First-principles data

formula  symmetry  case  functional  result
La2Pd4Ru3  Fmmm  -  PBEsol  formation energy -0.30 eV/atom
D022 VAl3  I4/mmm  -1% biaxial strain in the (110) plane  TPSS  V/N 14.2 Å3/atom